Calculated properties

Compound, Space group, System, Method, Remark, Result
α-quartz silicon dioxide, -, "pair made of an As atom occupying a Si lattice site and H in an interstitial position, total magnetic moment 1 μB for q = +1 and 0 μB for q = 0, metastable configuration at q = +1", DD-r²SCAN, it has rearranged away from the named sites; one charge is never the lowest (negative U); such values missed their lab check, "vertical emission energy for recombination of a conduction band electron with the defect in charge state +1 5.56 eV; vertical optical ionization energy, electron to the conduction band, initial charge state 0 8.96 eV; photon energy of vertical emission on hole capture at charge 0, if radiative 1.62 eV; vertical optical ionization energy, hole to the valence band, initial charge state +1 5.02 eV"
wurtzite AlN, P63mc, "Ru on Al's site, net spin 2 μB at charge -1 and 3 μB at charge -2", HSE06, the spin is unsure; a lower electronic state was found; such energies were too low in their lab check, "vertical emission energy for recombination of a conduction band electron with the defect in charge state -1 0.24 eV; vertical optical ionization energy, electron to the conduction band, initial charge state -2 2.36 eV; photon energy of vertical emission on hole capture at charge -2, if radiative 3.23 eV; vertical optical ionization energy, hole to the valence band, initial charge state -1 5.36 eV"
monoclinic hafnia, -, "As atom occupying an O lattice site, on O bonded to 4 Hf at 2.20 Å on average, magnetization 1 μB per cell at charge +4 and 0 μB per cell at charge +3", HSE06, it has rearranged away from the named sites; one charge is never the lowest (negative U); an unsure charge correction; such energies were too low in their lab check, "vertical emission energy for recombination of a conduction band electron with the defect in charge state +4 3.31 eV; vertical optical ionization energy, electron to the conduction band, initial charge state +3 5.13 eV"
4H-silicon carbide, -, "Co atom occupying a Si lattice site, at the h site of Si, total magnetic moment 1 μ_B for q = 0 and 2 μ_B for q = -1, metastable configuration for q = -1", DD-r²SCAN, such values missed their lab check, "vertical emission energy for recombination of a conduction band electron with the defect in charge state 0 1.73 eV; vertical optical ionization energy, electron to the conduction band, initial charge state -1 2.41 eV; photon energy of vertical emission on hole capture at charge -1, if radiative 1.09 eV; vertical optical ionization energy, hole to the valence band, initial charge state 0 1.77 eV"
β-gallium(III) oxide, -, "C atom occupying an O lattice site, O site in a shell of 3 Ga, mean radius 1.87 Å, charge states +2 and +1 with net moments of 0 μB and 1 μB respectively, the +2 state being metastable", HISS, one charge is never the lowest (negative U); a lower electronic state was found; the host also self-traps holes; such values missed their lab check, "photon energy of vertical emission on hole capture at charge +1, if radiative 0.44 eV; vertical optical ionization energy, hole to the valence band, initial charge state +2 3.77 eV"
ordered Hf0.5Zr0.5O2, Pc, "O-site vacancy, O site, 2 Hf + 2 Zr neighbours at a mean 2.19 Å, net moment 1 μB at charge +1 and 0 μB at charge 0, metastable form at charge +1", HISS, the host also self-traps holes; such values missed their lab check, "photon energy of vertical emission on hole capture at charge 0, if radiative 3.44 eV; vertical optical ionization energy, hole to the valence band, initial charge state +1 5.52 eV"
β-silicon nitride, -, "As atom occupying a Si lattice site, total magnetic moment 1 μB for q = 0 and 0 μB for q = -1, metastable configuration at q = 0", r2SCAN, it has rearranged away from the named sites; one charge is never the lowest (negative U); such energies were too low in their lab check, "vertical emission energy for recombination of a conduction band electron with the defect in charge state 0 2.93 eV; vertical optical ionization energy, electron to the conduction band, initial charge state -1 4.58 eV; photon energy of vertical emission on hole capture at charge -1, if radiative 0.41 eV; vertical optical ionization energy, hole to the valence band, initial charge state 0 2.06 eV"
wurtzite GaN, P63mc, "Sb on N's site, net spin 1 μB at charge +1 and 0 μB at charge 0", DD-r²SCAN, such values missed their lab check, "vertical emission energy for recombination of a conduction band electron with the defect in charge state +1 1.98 eV; vertical optical ionization energy, electron to the conduction band, initial charge state 0 2.99 eV; photon energy of vertical emission on hole capture at charge 0, if radiative 0.70 eV; vertical optical ionization energy, hole to the valence band, initial charge state +1 1.71 eV"
diamond cubic silicon, Fd-3m, "pair made of a substitutional As atom and a Si vacancy, spin magnetic moments of 0 and 1 μB in charge states +1 and 0, respectively", DD-r²SCAN, such values missed their lab check, "vertical emission energy for recombination of a conduction band electron with the defect in charge state +1 0.83 eV; vertical optical ionization energy, electron to the conduction band, initial charge state 0 1.11 eV; vertical optical ionization energy, hole to the valence band, initial charge state +1 0.32 eV"
InGaZnO4, P2/m, "Li on Zn's site, with its cations ordered, net spin 1 μB at charge 0 and 0 μB at charge -1", DD-r²SCAN, such values missed their lab check, "vertical emission energy for recombination of a conduction band electron with the defect in charge state 0 1.29 eV; vertical optical ionization energy, hole to the valence band, initial charge state 0 2.79 eV"
bixbyite In2O3, Ia-3, "Mo on In's site, on the In site with 6 O neighbours at a mean 2.19 Å, net spin 1 μB at charge +2 and 2 μB at charge +1, in a metastable form at charge +2", HISS, such values missed their lab check, "vertical emission energy for recombination of a conduction band electron with the defect in charge state +2 0.07 eV; vertical optical ionization energy, electron to the conduction band, initial charge state +1 2.16 eV"
zinc-blende SiGe, F-43m, "N on Si's site, an ordered alloy, net spin 0 μB at charge +1 and 1 μB at charge 0", HSE06, such energies were too low in their lab check, "vertical emission energy for recombination of a conduction band electron with the defect in charge state +1 0.53 eV; vertical optical ionization energy, electron to the conduction band, initial charge state 0 0.60 eV; photon energy of vertical emission on hole capture at charge 0, if radiative 0.49 eV; vertical optical ionization energy, hole to the valence band, initial charge state +1 0.57 eV"
alpha-Al2O3, R-3c, "Fe on Al's site, net spin 4 μB at charge +1 and 5 μB at charge 0, in a metastable form at charge +1", HISS, such values missed their lab check, "vertical emission energy for recombination of a conduction band electron with the defect in charge state +1 6.83 eV; vertical optical ionization energy, hole to the valence band, initial charge state +1 2.62 eV"
monoclinic zirconium dioxide, P21/c, "O-site vacancy, on O bonded to 4 Zr at 2.21 Å on average, magnetization 0 μB per cell at charge 0 and 1 μB per cell at charge -1", r2SCAN, the host also self-traps holes; such energies were too low in their lab check, "photon energy of vertical emission on hole capture at charge -1, if radiative 3.53 eV"
zinc-blende indium(III) phosphide, F-43m, "Si atom occupying a P lattice site, spin magnetic moments of 1 and 0 μB in charge states 0 and -1, respectively", r2SCAN, depends on the cell's size; such energies were too low in their lab check, "vertical emission energy for recombination of a conduction band electron with the defect in charge state 0 0.86 eV; vertical optical ionization energy, electron to the conduction band, initial charge state -1 0.97 eV; photon energy of vertical emission on hole capture at charge -1, if radiative 0.06 eV; vertical optical ionization energy, hole to the valence band, initial charge state 0 0.17 eV"